Calculated properties

| Formula | Space group | Case | Theory | Remark | Top optical phonon [cm⁻¹] |
|---|---|---|---|---|---|
| TaNbW2Co8 | P3m1 | - | PET-OMat-S (machine-learned potential) | without LO-TO splitting | 376 |
| Ta2Ni2AlIn | P-4m2 | - | SevenNet-l3i5 (machine-learned potential) | without LO-TO splitting | 279 |
| AuBe5-type UNi$_5$ | - | +4.5% biaxial strain in the (111) plane, other dimensions held | DFT-r2SCAN | without LO-TO splitting | 346 |
| tetragonal Ta$_5$MoCo$_4$ | #123 | - | MACE-MPA-0 (machine-learned potential) | without LO-TO splitting | 198 |